wurtzite GaN, Be–As defect pair (Be$_{Ga}$–As$_{N}$), charge 0, spin 1/2, about Cs symmetry, nucleus: Ga with 4 N at 1.97 to 1.98 Å, 3.14 Å from the atom with the most spin | PBEsol on HSE06 geometries | quadrupole coupling eQVzz/h of ⁶⁹Ga 6.61 MHz | net spin on the atom (in its Voronoi cell) 0.000 electrons
β-Ga$_{2}$O$_{3}$ in C2/m, no. 12, Ir substitutional on Ga, charge +1, spin 1/2, on the Ga site with 6 O at a mean 2.00 Å, about Cs symmetry, nucleus: Ga with 4 O at 1.82 to 1.88 Å, 3.37 Å from the atom with the most spin, mean of 2 alike | r2SCAN on HSE06 geometries (remark: the sign means little, as η is near 1) | quadrupole coupling eQVzz/h of ⁶⁹Ga -20.9 MHz